First-principles data

compound	symmetry	case	theory	remark	result
a Ga vacancy with added H near the interface of amorphous SiO2 on amorphous InGaZnO4	-	2.6 Å into the amorphous InGaZnO4 from interface 1	DFT (r2SCAN)	one site in one model; a metastable level in HSE06; the glass itself may hold the carrier; includes a wider rearrangement of the stack; the same calculation in HSE06 missed its lab check	defect level (0/-1) above EV of a-InGaZnO4 0.97 eV; defect level (-1/-2) above EV of a-InGaZnO4 0.34 eV
an interstitial H2 molecule in amorphous In-Ga oxide (In:Ga = 2:1)	-	mean over sites beside voids	HSE06 + transition-state theory with r2SCAN prefactors	a learned potential made the glass; not checked against measurements	decimal logarithm of the per-second rate of the lowest-barrier step from H2 to a metal-bonded H plus a hydroxyl group at 100 °C, charge 0 3.9; decimal logarithm of the per-second rate of the lowest-barrier step from H2 to a metal-bonded H plus a hydroxyl group at 250 °C, charge 0 6.3; decimal logarithm of the per-second rate of the lowest-barrier step from H2 to a metal-bonded H plus a hydroxyl group at 400 °C, charge 0 7.6
an O vacancy with added 2 H near the interface of orthorhombic Hf0.5Zr0.5O2(100) on amorphous SiO2	-	0.3 Å into the orthorhombic Hf0.5Zr0.5O2 from interface 1	hybrid DFT (HSE06)	one site in one model; a metastable level; includes a wider rearrangement of the stack; this method missed its lab check	ε(+2/+1) − E_VBM (orthorhombic Hf0.5Zr0.5O2) 4.78 eV; ε(+1/0) − E_VBM (orthorhombic Hf0.5Zr0.5O2) 3.00 eV
gas-phase reaction LaEt3 → LaHEt2 + C2H4	-	-	PBE0-D3(BJ)	-	absolute wavenumber of the transition state's imaginary normal mode 109 cm⁻¹; breaking C-H bond length in the transition state 2.191 Å; breaking La-C bond length in the transition state 2.912 Å; length of the incipient La-H bond at the first-order saddle point 2.159 Å
amorphous indium gallium zinc oxide with an atomic ratio of In:Ga:Zn = 3:1:2	-	O atom (bonded to 3 In and 1 Zn at 1.99 to 2.25 Å), non-defective cell, melt-quench realization 5	LAK on r2SCAN geometries	such values missed their lab check; a learned potential made the glass	¹⁷O C_Q 1.90 MHz
otherwise H-covered Si(001) with a (2×1) reconstruction	-	reaction H2O(g) → OH* + H* (dissociative adsorption) at the two atoms of one dimer (bare Ge and bare Ge), 2.36 nm² supercell	transition-state theory on RPBE//r2SCAN+rVV10	r2SCAN+rVV10 missed its lab check on barriers	decadic logarithm of the rate per available site in 1/s, from the gas phase over the barrier, at 1 Torr and 400 °C -1.6; decadic logarithm of the rate per available site in 1/s, from the gas phase over the barrier, at 1 Torr and 600 °C -0.7; decadic logarithm of the rate per available site in 1/s, from the gas phase over the barrier, at 1 Torr and 800 °C 0.0; decadic logarithm of the rate per available site in 1/s, from the gas phase over the barrier, at 1 Torr and 1000 °C 0.4
amorphous indium gallium zinc oxide with an atomic ratio of In:Ga:Zn = 2:2:1	-	O atom (bonded to 3 In and 1 Zn; 3.57 Å from the defect) at interstitial H (charge -1; as H on metal; nearest metals Ga at 1.6 Å, In at 1.9 Å, Ga at 2.7 Å, Zn at 3.1 Å and Ga at 3.2 Å)	HSE06 on r2SCAN geometries	such values missed their lab check; a learned potential made the glass; usually not the lowest form at this charge; the sign means little, as η is near 1	¹⁷O C_Q 2.97 MHz
amorphous HfO2 surface bearing 6.7 OH groups per nm²	-	TiCl4 adsorbed, surface cell area 1.19 nm²	rev-vdW-DF2//r2SCAN+rVV10	not checked against measurements; includes a surface proton's move; one patch of a glass that a learned potential made; the adsorbed molecule has a nearly broken bond	E_ads of the molecule (negative = bound) -1.76 eV
antipolar Pbca-Hf0.5Zr0.5O2 with 6.25% of the host cations replaced by scandium and 1.56% of the oxygen sites left vacant to compensate	-	Hf15Zr15Sc2O63 SQS supercell, one configuration, matched to the polar phase's (111) plane at -2% biaxial strain, own lowest-energy orientation	r2SCAN+rVV10	not checked against measurements	shortest pseudocubic lattice parameter 4.988 Å; intermediate pseudocubic lattice constant 5.039 Å; largest pseudocubic lattice parameter 5.191 Å
cyclo[CH2CH2CH2CH2CHCH](ads) → cyclo[CH2CH2CH2CHCHCH](ads) + H(ads) over Al-terminated Al3Ti (110)	-	-	RPBE//rev-vdW-DF2	not checked against measurements	reaction energy E_rxn, non-interacting separate adsorbates 0.45 eV
(0001) face of GaN with three quarters of its outermost gallium atoms bound to OH and the remainder to H2O	-	Cl atom (in ClMoO2; bonded to Mo; accepting an H bond from O) of the adsorbed product of the step O-H* + MoO2Cl2 → O-MoO2Cl* + HCl, surface concentration Γ = 0.95 nm⁻²	PBEsol ΔSCF on r2SCAN+rVV10 geometries	not checked against measurements; the slab has an unscreened polarization field; the surface is metastable, as it has a lower form; the product may have lower forms	chemical shift ΔEb of the chlorine 2p3/2 binding energy relative to chlorine bonded to molybdenum in MoO2Cl2 vapour -3.49 eV
amorphous Ga-Zn mixed oxide with a molar Ga-to-Zn ratio of 1:2	-	Zn atom (bonded to 4 O; 3.30 Å from the defect) at an O vacancy holding one H (charge +1; as H on metal; the missing O was bonded to 2 Ga and 1 Zn; nearest metals Ga at 1.7 Å, Zn at 2.9 Å, Ga at 3.0 Å, Zn at 3.4 Å and Zn at 3.4 Å)	DFT (r2SCAN)	not checked against measurements; a learned potential made the glass; without the cell's charged background, about 0.2 eV higher per unit of positive charge; with the core hole its sign may differ	Zn 1s binding energy shift without final-state effects, relative to the Zn average in the defect-free film 0.52 eV; Zn 1s BE shift (initial state only, same atom, defective minus pristine) -0.17 eV
gaseous As(OMe)	-	name: methoxoarsenic	B2GP-PLYP-D3(BJ)//ωB97X-D3(BJ)	the singlet is spin-contaminated, so the true gap is probably about twice this	Eel(S = 0) − Eel(S = 1) 0.30 eV
AlN(10-10), with one OH on each top Al and one H on each top N, after replacing 1.1 OH per nm² by F	-	0.93 nm² supercell	rev-vdW-DF2//r2SCAN+rVV10	the starting surface has a lower form	modification-induced vacuum level shift, measured against the potential deep inside the slab 0.23 eV
one Co atom on free-standing single-layer h-BN with one missing B atom, under 2% biaxial tensile strain	-	-	HSE06+rVV10 on r2SCAN+rVV10 geometries	not checked against measurements; leaving the opening costs more	activation energy for penetration of the sheet from the site where it lands 0.13 eV
gas-phase reaction Zr(OiPr)4 + HF → ZrF(OiPr)3 + iPrOH	-	-	PBE0-D3(BJ)	not checked against measurements	ΔH(298 K) of reaction -46.5 kJ/mol; entropy of reaction, ΔS_rxn (T = 298 K, P = 1 bar) 28 J/(mol K)
CHNCHO/Cu(111) adsorption system	-	-	rev-vdW-DF2	this method missed its lab check	formation energy w.r.t. CH4(g) + NH3(g) + H2O(g) + H2(g) 4.34 eV
H-covered Ru(0001) (θ = 1 ML, fcc sites)	-	C atom (in CHF3, which has no bond to the surface; bonded to H and 3 F) of reacted CF3 (turned into CHF3 (with H from the slab, with no bond to the surface)), surface concentration Γ = 0.99 nm⁻²	r2SCAN ΔSCF on r2SCAN+rVV10 geometries	not checked against measurements; other products may be lower	ΔEB(C 1s) relative to C bound to 4 H in CH4(g), with the adsorbate-free work function φ added to the Fermi-referenced EB 6.16 eV; initial-state C 1s binding energy shift (vs. C bound to 4 H in gaseous CH4, work function of the adsorbate-free surface added) 7.53 eV; core-hole screening part of ΔEB(C 1s) relative to C coordinated by 4 H in CH4(g), with the adsorbate-free work function Φ added -1.37 eV
gas-phase dissociation Mo(NtBu)Cl2⁻ → MoCl2⁻ + NtBu	-	-	ωB97M-V//ωB97X-D3(BJ)	not checked against measurements; a ground state's spin is unsure	dissociation energy at 0 K 4.02 eV
amorphous In-Ga-Zn oxide (In:Ga:Zn = 5:1:6)	-	O atom (neighbours Zn at 1.94 Å (which has 4 O), In at 2.05 Å (3 O), In at 2.11 Å (5 O); 3.86 Å from the defect) at an O vacancy (charge +1; the missing O was bonded to 1 In and 3 Zn; nearest metals In at 2.0 Å, Zn at 2.4 Å, Zn at 2.5 Å, Zn at 2.7 Å and Zn at 3.7 Å)	HSE06 on r2SCAN geometries	a learned potential made the glass; this form is never the stable one in HSE06	s-orbital spin population in the atom's PAW sphere 0.004 electrons; l = 1 projected spin population in the atom's PAW augmentation sphere 0.049 electrons
NbN	P-6m2	Si on N's site, rich limits set by the pure elements or spontaneous vacancies, ignoring other compounds	RPBE on r2SCAN geometries	not checked against measurements	Si impurity formation energy in the Nb-rich limit, referenced to bulk Si 2.94 eV; Si impurity formation energy in the N-rich limit, referenced to bulk Si 4.85 eV
alpha-quartz O2Si	-	defect pair of fluorine at the oxygen position and magnesium at the silicon position (FO–MgSi), charge 0, spin 1/2, about C1 symmetry, nucleus: Si with 4 O at 1.59 to 1.67 Å, 1.67 Å from the atom with the most spin	DD-PBE0 on HSE06 geometries	HSE06, which gave the structure, may spread the hole too far	∫(ρ↑ − ρ↓) dV over the atom's Voronoi cell -0.007 electrons
hydroxylated α-Al2O3(0001), with 15.3 bridging OH per nm²	-	reaction O-H* + O-BCl2* → (O)2BCl* + HCl (later ligand exchange; following O-H* + BCl3 → O-BCl2* + HCl; the grafted B is bonded to one O of the surface), 1.37 nm² cell	RPBE//r2SCAN+rVV10	not checked against measurements	energy change of reaction, final state = separated products -0.25 eV; reaction energy to the adsorbed products, before desorption -0.46 eV; energy required to desorb the gaseous product 0.20 eV
ordered In0.125Al0.875N	Cm	boron in an interstitial position (B_i), atomically ordered alloy	hybrid DFT (HSE06)	a lower state may be missing; the host's gap may be too narrow; this method missed its lab check	transition level ε(-/0) measured from the VBM 4.20 eV; transition level ε(-/0) measured down from the CBM 0.35 eV
clean AlN(11-20)	-	reaction Si (adatom) + Al (top layer) → Si (top layer) + Al (adatom) (incorporation of an adatom), 1.07 nm² cell	rev-vdW-DF2//r2SCAN+rVV10	not checked against measurements; includes a rearrangement of the surface	E_incorp (negative if energetically favourable) -0.43 eV
gas-phase ion-pair formation e⁻ + RuCpH(CO)2 → RuH(CO)2⁺ + Cp⁻ + e⁻	-	-	r2SCAN-D4//ωB97X-D3(BJ)	not checked against measurements	thermochemical threshold at 0 K 10.26 eV
AsCNb2 MAX phase	-	cell and coordinates from the r²SCAN meta-GGA	DFT (r2SCAN)	-	average carrier speed at the Fermi level 6.78 ×10⁵ m/s
unsupported 8-cation-layer (101) slab cleaved from ferroelectric o-Hf0.5Zr0.5O2 (Pca21)	-	polar axis c, Hf and Zr in alternate planes, with 1 × (O replaced by N on the positive face and H⁺ added on the negative face) per 37 Å² cell	r2SCAN+rVV10	not checked against measurements	average bond length in cation layer 7 from the positive polar surface 2.134 Å; average bond length in cation layer 8 from the positive polar surface 2.071 Å
Br-substituted, OH-terminated amorphous InGaZnO4 (rearranged, 3.4 OH nm⁻² replaced)	-	removal of one surface atom as GaBr3(g), 1.16 nm² supercell	r2SCAN+rVV10	not checked against measurements; a rebuilt layer, which a real surface needn't reach; an upper bound; one patch of a glass that a learned potential made	energy of removal at the most favourable site found, using surface ligands where any are needed 5.48 eV
Hf	P63/mmc	basal ⟨a⟩-type edge dislocation, dislocation with 1/3⟨11-20⟩ Burgers vector on the (0001) slip plane, line parallel to ⟨1-100⟩, periodic dipoles with 27 Å between cores	DFT (PBEsol)	not checked against measurements	dislocation energy per unit length, including core and elastic contributions 0.873 eV/Å; prelogarithmic factor Kb²/4π 0.370 eV/Å; ΔV/L of the dislocation 2.1 Å³/Å
AlPt	P213	isolated [110] nanowire with a diameter of 1.2 nm, made, 54 atoms per unit cell, composition Al27Pt27	PBEsol on rescaled r2SCAN geometries	not checked against measurements	excess energy with respect to bulk at 0 K 0.641 eV per atom; excess energy normalized by the nominal surface area at 0 K 2.14 J m-2
bare W(110)	-	AlCl3 adsorbed on a full inhibitor layer of butanethiol (bound by BuSH → C4H9* + S* + ½ H2; 2.7 per nm²), less one molecule per cell,, 1.48 nm² cell	rev-vdW-DF2//r2SCAN+rVV10	not checked against measurements	E_ads of the molecule (negative = bound) -2.33 eV